{"compound": "rock-salt MgO", "system": "B incorporated on the Mg sublattice (B_Mg), charge state -1, off-center B, free-carrier scattering neglected, defect concentration 1×10²⁰ cm⁻³", "method": "HSE06 (partly with r2SCAN force constants) + T-matrix and Boltzmann transport", "remark": "the same calculation in r2SCAN missed its lab check on dopants that give free carriers; the defect's scattering is probably a little low", "relative decrease in lattice thermal conductivity κL at 300 K [%]": 32, "increase in thermal resistivity at 300 K [m K/kW]": 8.7}
{"compound": "4H-SiC", "space_group": "P63mc", "system": "interstitial W atom (W_i), 4H structure with 1e20 cm⁻³ charge-neutral defects, mean over crystal directions", "method": "r2SCAN + T-matrix and Boltzmann transport", "remark": "this method missed its lab check", "relative decrease in lattice thermal conductivity κL at 300 K [%]": 77, "increase in thermal resistivity at 300 K [m K/kW]": 7.6}
{"compound": "zinc-blende BP", "space_group": "F-43m", "system": "O incorporated on the P sublattice (O_P), defects of charge +1 at 1 × 10²⁰ cm⁻³, no scattering by free electrons or holes", "method": "PBEsol (partly with r2SCAN force constants) + T-matrix and Boltzmann transport", "remark": "the same calculation in r2SCAN missed its lab check on dopants that give free carriers", "relative decrease in lattice thermal conductivity κL at 300 K [%]": 59, "increase in thermal resistivity at 300 K [m K/kW]": 2.9}
{"compound": "zinc-blende GaAs", "space_group": "F-43m", "system": "Mg incorporated on the Ga sublattice (Mg_Ga), defects of charge -1 at 1 × 10²⁰ cm⁻³, no scattering by free electrons or holes", "method": "PBEsol (partly with r2SCAN force constants) + T-matrix and Boltzmann transport", "remark": "the same calculation in r2SCAN missed its lab check on dopants that give free carriers; the defect's scattering is probably a little low", "relative decrease in lattice thermal conductivity κL at 300 K [%]": 28, "increase in thermal resistivity at 300 K [m K/kW]": 11}
{"compound": "rutile SnO2", "system": "C incorporated on the O sublattice (C_O), charge state +4, off-site C (interstitial–vacancy-like), free-carrier scattering neglected, defect concentration 1×10²⁰ cm⁻³, directionally averaged", "method": "HSE06 (partly with r2SCAN force constants) + T-matrix and Boltzmann transport", "remark": "the same calculation in r2SCAN missed its lab check on dopants that give free carriers; the defect's scattering is probably a little low; rough, as a distortion around the defect is nearly unstable", "relative decrease in lattice thermal conductivity κL at 300 K [%]": 60, "increase in thermal resistivity at 300 K [m K/kW]": 32}
{"compound": "beta-Si3N4", "system": "interstitial O atom (O_i), uncharged defects at 1E20/cm3, mean over crystal directions", "method": "PBEsol (partly with r2SCAN force constants) + T-matrix and Boltzmann transport", "remark": "the same calculation in r2SCAN missed its lab check; this method makes the pure crystal's conductivity far too high; a defect's relative effect may be much too large", "relative decrease in lattice thermal conductivity κL at 300 K [%]": 34}
{"compound": "α-Al2O3", "space_group": "R-3c", "system": "Ni on Al's site, charge +1, no free-carrier scattering, 1e20 defects/cm³, averaged over directions", "method": "PBEsol (partly with r2SCAN force constants) + T-matrix and Boltzmann transport", "remark": "the same calculation in r2SCAN missed its lab check on dopants that give free carriers; the defect's scattering is probably a little low", "relative decrease in lattice thermal conductivity κL at 300 K [%]": 9.1, "increase in thermal resistivity at 300 K [m K/kW]": 2.7}
{"compound": "c-Si", "system": "substitutional Pt atom (Pt_Si), 1 × 10²⁰ cm⁻³ defects in the +1 charge state, 1 unpaired electron each, excluding scattering by free carriers", "method": "PBEsol (partly with r2SCAN force constants) + T-matrix and Boltzmann transport", "remark": "the same calculation in r2SCAN missed its lab check on dopants that give free carriers; leaves out scattering by the defect's spin or reorientation; rough, as its electronic state depends on the k-points", "relative decrease in lattice thermal conductivity κL at 300 K [%]": 72, "increase in thermal resistivity at 300 K [m K/kW]": 19}
{"compound": "BN", "space_group": "F-43m", "system": "P incorporated on the B sublattice (P_B), 1 × 10²⁰ cm⁻³ defects in the +1 charge state, 1 unpaired electron each, excluding scattering by free carriers", "method": "HSE06 (partly with r2SCAN force constants) + T-matrix and Boltzmann transport", "remark": "the same calculation in r2SCAN missed its lab check on dopants that give free carriers; the defect's scattering is probably a little low; leaves out scattering by the defect's spin or reorientation", "relative decrease in lattice thermal conductivity κL at 300 K [%]": 45, "increase in thermal resistivity at 300 K [m K/kW]": 0.90}
{"compound": "zinc-blende GeSi", "space_group": "F-43m", "system": "interstitial O, ordered model, neutral, 1e20 defects/cm³", "method": "PBEsol (partly with r2SCAN force constants) + T-matrix and Boltzmann transport", "remark": "the same calculation in r2SCAN missed its lab check; from a small supercell, whose images affect the defect strongly; the real, disordered material conducts heat much less well; rough, as an atom is too loosely held to be harmonic", "relative decrease in lattice thermal conductivity κL at 300 K [%]": 42, "increase in thermal resistivity at 300 K [m K/kW]": 6.6}
{"compound": "cubic BAs", "space_group": "F-43m", "system": "P on B's site, charge +2, no free-carrier scattering, 1e20 defects/cm³", "method": "HSE06 (partly with r2SCAN force constants) + T-matrix and Boltzmann transport", "remark": "the same calculation in r2SCAN missed its lab check on dopants that give free carriers; from a small supercell, whose images affect the defect strongly", "relative decrease in lattice thermal conductivity κL at 300 K [%]": 81, "increase in thermal resistivity at 300 K [m K/kW]": 2.6}
{"compound": "zinc-blende InP", "space_group": "F-43m", "system": "Se incorporated on the P sublattice (Se_P), defects of charge +1 at 1 × 10²⁰ cm⁻³, no scattering by free electrons or holes", "method": "PBEsol (partly with r2SCAN force constants) + T-matrix and Boltzmann transport", "remark": "the same calculation in r2SCAN missed its lab check on dopants that give free carriers; the defect's scattering is probably a little low", "relative decrease in lattice thermal conductivity κL at 300 K [%]": 43, "increase in thermal resistivity at 300 K [m K/kW]": 15}